First-principles data

AlAuS2 (space group I-42d); DFT-r2SCAN; density: 5.760 g/cm³; mean distance to the nearest neighbour: 2.325 Å; lattice constant a: 5.614 Å; lattice constant c: 10.54 Å; mean distance from the Au site to its 4 nearest neighbours: 2.517 Å